DFT results

formula  case  method  remark  result
Ge + Tc system (two neutral atoms in free space)  lowest-lying state found, classical elastic scattering, repulsive part of the interaction, vs. relative kinetic energy  scalar-relativistic r2SCAN  not checked against measurements  diffusion cross section at 100 eV 4.34 Å²; diffusion cross section at 300 eV 2.72 Å²; diffusion cross section at 1000 eV 1.47 Å²; diffusion cross section at 3000 eV 0.797 Å²
amorphous Ga2O3  Ga atom (bonded to 4 O at 1.81 to 1.90 Å) (the lower in coupling of 2 such), defect-free, quenched sample 1  r²SCAN  such values missed their lab check; a learned potential made the glass  ⁷¹Ga quadrupolar coupling constant C_Q -22.3 MHz; quadrupole asymmetry parameter η 0.57